At the r2SCAN meta-GGA level, CuNb2 (Fmmm) shows a density of states within about 0.2 eV of the Fermi level of 0.721 states/eV per atom and a mean Fermi velocity of 4.662 10⁵ m/s. At the DFT-LDA level, CoAuSn2 (P-3m1) shows a volume of 18.5 Å³/atom. According to SevenNet-0+D3(BJ) (machine-learned potential), Cl4NaOTa (C2) has a formation energy of -1.93 eV/atom. At the DFT (PBEsol) level, Ag4S4Ti (I-42m) (keeping the Ag4TiSe4 lattice) shows a mean distance to the nearest neighbour of 2.434 Å and a mean distance from the S site to its 5 nearest neighbours of 2.553 Å. At the WC level, Cd5ZnS4Se2 (Pmm2) shows a hole mass (harmonic mean over directions) of 0.252 m_e. According to DFT-LDA, LiHfPdGa (F-43m) has a calculated band gap of 0.96 eV. At the HSE06 hybrid DFT level, CuIrSc (Cmcm) (remark: without LO-TO splitting) shows a highest zone-center phonon of 257 cm-1. According to RPA@r2SCAN, zinc blende GaP has a formation energy of -0.53 eV/atom. Measurements on GaP (F-43m) find a formation enthalpy of -102 kJ/mol, or -0.529 eV/atom (cubic). According to DFT-LDA, BrClI2K2Mg (Immm) has a calculated smallest direct gap of 3.447 eV. At the DFT (PBEsol) level, As2Cu2Hf (P-3m1) shows a volume of 16.6 Å³/atom. According to DFT-LDA, InSSbTe2 (C2/m) has a volume of 27.8 Å³/atom. According to DFT-LDA, Ag2Cu3Zn (P4/mmm) has a volume of 13.0 Å³/atom. At the r2SCAN meta-GGA level, Al2GaN4Sc (Cmmm) (at 16 gigapascals) shows a mean lattice thermal conductivity at 300 K of 27.27 W/(m K) and a mean lattice thermal conductivity at 300 K with a single isotope of each element of 27.52 W/(m K). According to optB88-vdW, Pb2GeSn (Pmm2) (at 4.5 GPa) has a density of states within about 0.2 eV of the Fermi level of 0.225 states/eV per atom. At the DFT (PBEsol) level, As2In4PSb (P-4m2) shows an elastic constant C44 of 32.65 GPa, a Poisson's ratio (Hill average) of 0.301, a Vickers hardness (empirical estimate) of 3.755 GPa, a longitudinal speed of sound in a polycrystal of 4.002 km/s, a transverse speed of sound in a polycrystal of 2.135 km/s and an elastic Debye temperature of 231.2 K. At the r2SCAN+D3(BJ) level, ordered Cd0.25Zn0.75Se (R3m) (-2.4% (11-20) biaxial strain) shows an energy relative to the unstrained cell of 9.580 meV/atom and a mean in-plane stress, positive in tension of -2.683 GPa. At the r2SCAN meta-GGA level, HgPbZn3S3Te2 (Cm) shows a lowest optical phonon at the zone centre (negative if imaginary) of 17.26 cm⁻¹. At the r2SCAN meta-GGA level, Fe2Pd (Cmmm) (remark: doubtful: it relaxed to a cell whose proportions differ from the given one's by over 8%) shows a formation energy of -0.03 eV/atom. At the MACE-MPA-0 (machine-learned potential) level, CdHg2STe3Zn (Cm) shows a formation energy of -0.33 eV/atom. According to PET-MAD-S 1.6 (machine-learned potential), ordered Ga0.25Al0.75As (Amm2) has a mean lattice thermal conductivity at 300 K of 43.51 W/(m K) and a mean lattice thermal conductivity at 300 K with a single isotope of each element of 44.08 W/(m K). According to OFR2, AlC2Ti5 (P-6m2) has a density of states within about 0.2 eV of the Fermi level of 0.453 states/eV per atom. At the HSE06 hybrid DFT level, Br2Cl2Li2Zn (Cmm2) (remark: doubtful: it includes the strain energy of another functional's geometry) shows an energy of mixing from Li2ZnBr4 and Li2ZnCl4 in the P-42m structure of 0.541 meV/atom. According to WC, Ga7P4Sb3 (R3m) (remark: doubtful: it includes the strain energy of another functional's geometry) has a formation energy of -0.19 eV/atom. According to HSE06 hybrid DFT, AsBaBiO6Sr (R3) has a lattice constant a of 5.863 Å, a lattice constant c of 14.10 Å, a density of 7.179 g/cm³ and a mean distance to the nearest neighbour of 2.059 Å. According to DFT (PBEsol), Br6CdCsGa (P312) has a formation energy of -1.17 eV/atom. According to HSE06+D3(BJ), ordered Hf0.25Zr0.75S2 (Pm) has a bulk modulus of 46 GPa. According to HSE06 hybrid DFT, Au3CaSi (I4mm) (remark: doubtful: it relaxed to a cell whose proportions differ from the given one's by over 8%) has a density of states within about 0.2 eV of the Fermi level of 0.287 states/eV per atom. At the DFT (PBEsol) level, O2Ru (P42/mnm) (shear strain of +1.8% between the [110] and [001] directions) shows an electron-phonon coupling constant λ of 0.891 and an electrons' mean free path at 300 K of 4.351 nm. According to HSE06 hybrid DFT, AlCInSc2 (P4/mmm) (remark: doubtful: it includes the strain energy of another functional's geometry) has a formation energy of -0.58 eV/atom. According to DFT (PBEsol), Mg3Sc3Zn2Al (P-62m) (remark: doubtful) has a density of states within about 0.2 eV of the Fermi level of 0.743 states/eV per atom. At the DFT (PBEsol) level, Al2YZn2 (I4/mmm) shows a bulk modulus of 89 GPa. According to DD-RSH-CAM, AlAu2GaS4 (I-4) has a calculated smallest direct gap of 1.825 eV.